Simulation summary

Within PET-MAD-S 1.6 (machine-learned potential), Pb2PF in R-3m is found to have an elastic constant C44 of 22.86 GPa and a Poisson's ratio (Hill average) of 0.323.

Al2InN2P in P3m1 was studied in PET-MAD-S 1.6 (machine-learned potential), where its elastic constant C44 equals 58.36 GPa, its Poisson's ratio (Hill average) equals 0.289, its Vickers hardness (empirical estimate) equals 9.178 GPa, its longitudinal speed of sound in a polycrystal equals 7.005 km/s, its transverse speed of sound in a polycrystal equals 3.818 km/s and its elastic Debye temperature equals 512.8 K.

ScY3B8 in P6/mmm was studied in MACE-MPA-0 (machine-learned potential), where its elastic constant C44 equals 125.6 GPa, its highest zone-centre vibration of the computed cell equals 697.6 cm⁻¹, its energy of mixing from YB2 and ScB2 in the P6/mmm structure equals 27.84 meV/atom, its Poisson's ratio (Hill average) equals 0.172, its longitudinal speed of sound in a polycrystal equals 8.587 km/s and its transverse speed of sound in a polycrystal equals 5.407 km/s.

Within PBEsol, NbTaNa2O6 in P4/mmm is found to have an elastic constant C44 of 77.64 GPa, a highest zone-centre vibration of the computed cell of 921.6 cm⁻¹, a Poisson's ratio (Hill average) of 0.264, a longitudinal speed of sound in a polycrystal of 7.895 km/s, a transverse speed of sound in a polycrystal of 4.470 km/s and an elastic Debye temperature of 641.3 K.